[HSE06 on r²SCAN geometries] amorphous In-Ga-Zn oxide (In:Ga:Zn = 10:1:1), In atom (bonded to 6 O; 3.98 Å from the defect) at interstitial H (charge -1; as a hydroxyl; nearest metals In at 2.6 Å, In at 2.6 Å, In at 2.8 Å, In at 2.9 Å and In at 3.0 Å) (remark: such values missed their lab check, which had only other elements; a learned potential made the glass; it may ionize in a larger cell; metals trap two of the electrons, and in HSE06 such forms are almost never as stable as charge +1; includes a lasting rearrangement of the glass): C_Q(¹¹⁵In) = -119 MHz
[scalar-relativistic r²SCAN] Ne + Ir system (two neutral atoms in free space), lowest electronic state found: excitation energy from the lowest to the next electron configuration found at 1.8 Å = 0.13 eV, excitation energy from the lowest to the next electron configuration found at 2 Å = 0.08 eV, excitation energy from the lowest to the next electron configuration found at 2.2 Å = 0.07 eV, excitation energy from the lowest to the next electron configuration found at 2.4 Å = 0.05 eV, excitation energy from the lowest to the next electron configuration found at 2.6 Å = 0.03 eV, excitation energy from the lowest to the next electron configuration found at 2.8 Å = 0.02 eV
[HSE06 on r²SCAN geometries] amorphous InGaZnO4 (cooled at 3 K/ps), interstitial H (charge 0; as H on metal; nearest metals Zn at 1.8 Å, Zn at 1.9 Å, Ga at 2.5 Å, Zn at 2.8 Å and Ga at 3.2 Å) (remark: not checked against measurements; a learned potential made the glass; the structure isn't a minimum in HSE06; this form is never the stable one in HSE06): second-moment width √M2 of the full In, Ga and H ESR hyperfine envelope = 17.3 mT, standard deviation of the full EPR spectrum due to In, Ga and H hyperfine splittings excluding the largest-contributing nucleus = 7.5 mT, normalized participation ratio of the spin density (~170-atom cell) = 0.034
[r²SCAN+rVV10//rev-vdW-DF2] O2* ⟶ 2 O* on NbSi2(10-12) with Si termination (remark: not checked against measurements; the surface itself rearranges): reaction energy with each species adsorbed separately = -5.27 eV
[r²SCAN on r²SCAN+rVV10 geometries] 2H polytype of MoSe2 (P63/mmc) with arsenic replacing 6.25% of the selenium (2.0×10²¹ dopant atoms per cm³), bulk layered crystal, periodic array of neutral dopants, at the undoped r2SCAN+rVV10 lattice, no spin-orbit coupling (remark: not checked against measurements): change in energy with doping of the lowest level arising from valence band edge splitting = -0.501 eV, share of the valence-band-edge spectral weight in the lowest split level = 17 %, doping-induced shift of the second-lowest sublevel of the split valence band edge = 0.270 eV, spectral weight in the next-to-lowest level arising from valence band edge splitting = 80 %
[rev-vdW-DF2] CH3C(O)CHC(CH2)O adsorbed on the Ni(111) surface: net Bader charge of the adsorbate = -0.98 e, work function shift on adsorption at 1 adsorbate per 0.85 nm² = -0.82 eV, highest unscaled harmonic adsorbate frequency ω_max = 3069 cm⁻¹
[transition-state theory on PBEsol] single Ir adatom on a (1×1) Ir monolayer on Rh(111) (remark: not checked against measurements; the added element's arrangement is assumed): single-path hopping rate in the most favourable direction at 25 °C = 2.2e+06 s⁻¹, single-path hopping rate in the most favourable direction at 100 °C = 3.6e+07 s⁻¹, single-path hopping rate in the most favourable direction at 250 °C = 8.7e+08 s⁻¹, single-path hopping rate in the most favourable direction at 400 °C = 5.1e+09 s⁻¹
[rev-vdW-DF2] Hacac adsorbed on Sc/Si-terminated ScSi(010) (axes c < a < b), Hacac: acetylacetone (enol) (remark: this method missed its lab check on binding energies; the program warned about an electronic state): adsorption Gibbs free energy ΔG_ads(T, p) at T = 200 °C and p = 10 Pa, harmonic approximation = -1.32 eV, adsorption Gibbs free energy ΔG_ads(T, p) at T = 300 °C and p = 10 Pa, harmonic approximation = -1.02 eV, adsorption Gibbs free energy ΔG_ads(T, p) at T = 400 °C and p = 10 Pa, harmonic approximation = -0.73 eV
[ωB97M-V//ωB97X-D3(BJ)] gas-phase dissociation Ti(OMe)4(OH2)⁺ → Ti(OMe)4 + H2O⁺ (remark: not checked against measurements): ΔE of dissociation at 0 K = 4.46 eV
[transition-state theory on HSE06-D3(BJ)//r²SCAN+rVV10] OH-terminated amorphous SiO2 (4.1 OH nm⁻²), bis(ethylcyclopentadienyl)ruthenium adsorbed on a full inhibitor layer of 2,2,6,6-tetramethyl-3,5-heptanedione (enol) (bound by Hthd + OH* → C11H19O2* + H2O; 1.4 per nm²), 1.45 nm² cell (remark: not checked against measurements; one patch of a glass that a learned potential made; the reference layer relaxed to a lower form; the slab has a lower form; with estimated vibrations): Arrhenius Ea for molecular desorption at 250 °C = 0.79 eV, log10 k_des (k_des in s⁻¹) for desorption of the intact molecule at 150 °C = 8.8, log10 k_des (k_des in s⁻¹) for desorption of the intact molecule at 250 °C = 10.6, log10 k_des (k_des in s⁻¹) for desorption of the intact molecule at 350 °C = 11.8
[DFT-PBEsol] wurtzite AlN with Zn on 8.33% of the cation sites and Ti on 8.33% of the cation sites, (0001) film at -1% biaxial strain, one quasi-random Al40Zn4Ti4N48 cell (remark: the same calculation in r2SCAN+rVV10 missed its lab check): ε∞ perpendicular to c = 5.10, electronic contribution-only relative permittivity ε∞,33, 3 ∥ c = 5.59
[rev-vdW-DF2] AlH2 + NiCl2 → AlH2Cl + NiCl reaction with all species adsorbed on Al/Ni-terminated NiAl(110) (remark: this method missed its lab check; the saddle is only one stage's, and another may be higher; DFT didn't follow the whole path): activation energy relative to the separately adsorbed reactants = 0.13 eV
[r²SCAN-D4//ωB97X-D3(BJ)] the gas-phase ion-pair formation e⁻ + Ga(SiCl3)Cl2 → GaCl2⁻ + SiCl3⁺ + e⁻ (remark: not checked against measurements): thermochemical threshold at 0 K = 7.68 eV
[r²SCAN+rVV10] Si4O5N2 in the amorphous state, reaction Si-N + H2O → Si-OH + H-N of one molecule with one Si-N bond, at one 1.76 Å bond picked as typical, with the attacked Si bonded to 3 O and 1 N, and the leaving N to 3 Si at angles of 111° and 119° to the bond (remark: this method missed its lab check on reaction energies; a learned potential made the glass): ΔrG at 25 °C and gas partial pressures of 1 bar each = 0.97 eV, ΔrG at 400 °C and gas partial pressures of 1 bar each = 1.62 eV, ΔrG at 900 °C and gas partial pressures of 1 bar each = 2.44 eV
[r²SCAN + transition-state theory] H_i defect in amorphous In-Ga-Zn oxide, cation ratio In:Ga:Zn = 3:2:1, 174-atom sample no. 1 (remark: a learned potential made the glass; not checked against measurements): ratio of proton to deuteron diffusivity at 100 °C = 3.2, ratio of proton to deuteron diffusivity at 200 °C = 2.3, ratio of proton to deuteron diffusivity at 300 °C = 1.9, ratio of proton to deuteron diffusivity at 400 °C = 1.7
[PBEsol + Boltzmann transport with a constant mean free path] Sc3Ni4Ge4 in Immm, orthorhombic, r2SCAN structure, axes a < b < c (remark: not checked against measurements): orbital contribution to the transverse MR ratio (3-axis avg., B·λ = 100 T·nm) = 2.9 %, orbital contribution to the transverse MR ratio (3-axis avg., B·λ = 1000 T·nm) = 66 %, orbital contribution to the longitudinal magnetoresistance at Bλ = 100 T nm, averaged over x, y and z = 1.4 %, orbital contribution to the longitudinal magnetoresistance at Bλ = 1000 T nm, averaged over x, y and z = 25 %